Computed values

## amorphous SiO2 with 4.1 OH per nm², reaction O-H* + RuCpEt(CO)2 → O-Ru(C5H5)(CO)2* + C2H6 (RuCpEt(CO)2 = dicarbonyl(cyclopentadienyl)(ethyl)ruthenium) at a full inhibitor layer of bis(dimethylamino)dimethylsilane (bound by SiMe2(NMe2)2 + H* → SiC4H12N* + C2H7N; 2.1 per nm²), less one molecule per cell,, 1.45 nm² cell
ωB97M-V//r²SCAN+rVV10 results
remark: not checked against measurements; one patch of a glass that a learned potential made; the reference layer relaxed to a lower form; the slab has a lower form
TS energy relative to separated reactants: 1.01 eV
barrier height measured from the adsorbed state: 1.85 eV
transition-state energy difference between the inhibited and uninhibited surfaces (inhibited − uninhibited, each at its best site): 0.95 eV
reaction energy from the separated reactants to the adsorbed products: -0.83 eV
net reaction energy with reactants and products at infinite separation: -0.58 eV

## F-terminated amorphous HfO$_{2}$ (6.7 F nm⁻²), reaction [C6H6N]H* + Ru(EtCp)2 → [C6H6N]Ru(EtCp)* + EtCpH (Ru(EtCp)2 = bis(ethylcyclopentadienyl)ruthenium) at a full inhibitor layer of aniline (bound by aniline → aniline*; 3.3 per nm²), 1.19 nm² cell
rev-vdW-DF2//r²SCAN+rVV10 results
remark: not checked against measurements; a higher saddle may lie on the way; a spectator ligand has slipped on or left its metal; one patch of a glass that a learned potential made; the slab has a lower form
TS energy relative to separated reactants: 3.57 eV
barrier height measured from the adsorbed state: 4.32 eV